Calculated properties

According to r2SCAN+rVV10, a surface Si atom (bonded to 3 Si, and to Cl of the adsorbate; 0.3 Å below the adsorbate-free surface's top heavy atom; one of 2 alike) beside intact adsorbed SOCl2 on bare Si(100), with buckled dimers (p(2×2)) (coverage 0.85 per nm²) (remark: at best metastable, as a reacted form is lower; a bond of the surface opens) has a smallest bonded Si–Si distance of 2.36 angstrom, a largest bonded Si–Si distance of 2.39 angstrom and a Si–Cl bond length to the adsorbate of 2.18 angstrom.

According to r2SCAN+rVV10, a surface Si atom (bonded to 3 Si and 4 Ti, and to C of the adsorbate; 0.1 Å above the adsorbate-free surface's top heavy atom) beside intact adsorbed acetone on clean (001) face of TiSi<sub>2</sub> in the C54 structure (coverage 0.64 per nm²) (remark: the thin slab distorts; the surface is metastable, as it has a lower form) has a smallest bonded Si–Si distance of 2.53 angstrom, a largest bonded Si–Si distance of 2.59 angstrom, a shortest Si–Ti bond length of 2.64 angstrom, a maximum bond distance r<sub>max</sub>(Si–Ti) of 2.95 angstrom and a Si–C bond length to the adsorbate of 2.00 angstrom.